First-principles data

formula, method, remark, result
TmNiSb(110) [F-43m] covered by TmMg(110) [Pm-3m], r2SCAN+rVV10, this method failed a lab check: work of separation, work of separation 2.10 J/m²
Ru4Si3(001) [Pnma] covered by Ti(0001) [P63/mmc], r2SCAN+rVV10, -, work of separation 5.08 J/m²; shortest distance across 2.42 Å; contact potential -0.01 eV